First-principles data

Compound & Symmetry & System & Theory & Remark & Atomic volume [Å³/atom] \\
\hline
cubic Sr$_{2}$HfGeO$_{6}$ & Fm$\bar{3}$m & at p = 5 GPa & PET-OMAD-S (machine-learned potential) & - & 11.9 \\
tetragonal Hg$_{6}$STe$_{5}$ & P$\bar{4}$m2 & - & DFT-PBEsol & - & 33.1 \\
hexagonal InAuTe & P6$_{3}$/mmc & - & DFT-PBE & doubtful: it relaxed to a cell whose proportions differ from the given one's by over 8% & 29.6 \\
HfWN2 & P-6m2 & - & DFT (r2SCAN) & - & 11.0 \\